Calculated properties

[DFT (r2SCAN)] Ca2TiO(PO4)2 (Cc): strongest Raman line = 135 cm-1, strongest Raman line percent of area = 12, strongest Raman line efficiency = 330 ×10⁻⁹ per cm per sr, total Raman efficiency = 2800 ×10⁻⁹ per cm per sr, mean electronic permittivity = 3.50
[DFT (r2SCAN)] Ca3C3Se (P-6m2): strongest Raman line = 175 cm-1, strongest Raman line percent of area = 47, strongest Raman line efficiency = 720 ×10⁻⁹ per cm per sr, total Raman efficiency = 1500 ×10⁻⁹ per cm per sr, mean electronic permittivity = 5.21
[r²SCAN+rVV10 and r²SCAN] tetragonal AlInZnTe₄ (I-4, No. 82): strongest Raman line = 103 cm-1, strongest Raman line percent of area = 34, strongest Raman line efficiency = 5400 ×10⁻⁹ per cm per sr, total Raman efficiency = 16000 ×10⁻⁹ per cm per sr, mean electronic permittivity = 8.03
[r²SCAN+rVV10 and r²SCAN] triclinic Ba₂Se₃S (P1, No. 1): strongest Raman line = 234 cm-1, strongest Raman line percent of area = 87, strongest Raman line efficiency = 110000 ×10⁻⁹ per cm per sr, total Raman efficiency = 130000 ×10⁻⁹ per cm per sr, mean electronic permittivity = 6.08
[DFT (r2SCAN)] monoclinic P₂Se₂O₉ (Cc, No. 9): strongest Raman line = 77 cm-1, strongest Raman line percent of area = 8, strongest Raman line efficiency = 170 ×10⁻⁹ per cm per sr, total Raman efficiency = 2100 ×10⁻⁹ per cm per sr, mean electronic permittivity = 3.97
[DFT (r2SCAN)] monoclinic Sc₄YLa₃O₁₂ (Pm, No. 6): strongest Raman line = 212 cm-1, strongest Raman line percent of area = 9, strongest Raman line efficiency = 41 ×10⁻⁹ per cm per sr, total Raman efficiency = 450 ×10⁻⁹ per cm per sr, mean electronic permittivity = 4.56
[r²SCAN+rVV10 and r²SCAN] beta-Hg₃K₂Ge₂S₈: strongest Raman line = 291 cm-1, strongest Raman line percent of area = 16, strongest Raman line efficiency = 700 ×10⁻⁹ per cm per sr, total Raman efficiency = 4300 ×10⁻⁹ per cm per sr, mean electronic permittivity = 5.09
[r²SCAN+rVV10 and r²SCAN] orthorhombic Al₂Ba₃P₄ (Pnma, No. 62): strongest Raman line = 97 cm-1, strongest Raman line percent of area = 13, strongest Raman line efficiency = 460 ×10⁻⁹ per cm per sr, total Raman efficiency = 3600 ×10⁻⁹ per cm per sr, mean electronic permittivity = 7.83
[DFT (r2SCAN)] orthorhombic Be₂CdSe₃ (Fdd2, No. 43): strongest Raman line = 185 cm-1, strongest Raman line percent of area = 33, strongest Raman line efficiency = 360 ×10⁻⁹ per cm per sr, total Raman efficiency = 1100 ×10⁻⁹ per cm per sr, mean electronic permittivity = 5.96
[r²SCAN+rVV10 and r²SCAN] ZnGaAlTe3Se (P1): strongest Raman line = 116 cm-1, strongest Raman line percent of area = 38, strongest Raman line efficiency = 4300 ×10⁻⁹ per cm per sr, total Raman efficiency = 11000 ×10⁻⁹ per cm per sr, mean electronic permittivity = 7.74
[r²SCAN+rVV10 and r²SCAN] tetragonal In₂TeS₄ (I4/m, No. 87): strongest Raman line = 217 cm-1, strongest Raman line percent of area = 43, strongest Raman line efficiency = 3500 ×10⁻⁹ per cm per sr, total Raman efficiency = 8100 ×10⁻⁹ per cm per sr, mean electronic permittivity = 7.31
[r²SCAN+rVV10 and r²SCAN] chalcopyrite AgGaSe2 (I-42d): strongest Raman line = 176 cm-1, strongest Raman line percent of area = 67, strongest Raman line efficiency = 6900 ×10⁻⁹ per cm per sr, total Raman efficiency = 10000 ×10⁻⁹ per cm per sr, mean electronic permittivity = 7.75 [expt.: electronic permittivity 6.8 (chalcopyrite)]
[DFT (r2SCAN)] orthorhombic RbH₃FPO₄ (Pna2₁, No. 33): strongest Raman line = 2607 cm-1, strongest Raman line percent of area = 18, strongest Raman line efficiency = 35 ×10⁻⁹ per cm per sr, total Raman efficiency = 190 ×10⁻⁹ per cm per sr, mean electronic permittivity = 2.15
[r²SCAN+rVV10 and r²SCAN] InSbSe (Pm): strongest Raman line = 129 cm-1, strongest Raman line percent of area = 89, strongest Raman line efficiency = 17000 ×10⁻⁹ per cm per sr, total Raman efficiency = 19000 ×10⁻⁹ per cm per sr, mean electronic permittivity = 7.80
[DFT (r2SCAN)] tetragonal GaIr₂Ta₂Sb (I-42d, No. 122): strongest Raman line = 168 cm-1, strongest Raman line percent of area = 55, strongest Raman line efficiency = 5000 ×10⁻⁹ per cm per sr, total Raman efficiency = 9000 ×10⁻⁹ per cm per sr, mean electronic permittivity = 16.89
[DFT (r2SCAN)] orthorhombic Ca₂CO₃F₂ (Pbcn, No. 60): strongest Raman line = 1099 cm-1, strongest Raman line percent of area = 20, strongest Raman line efficiency = 23 ×10⁻⁹ per cm per sr, total Raman efficiency = 120 ×10⁻⁹ per cm per sr, mean electronic permittivity = 2.59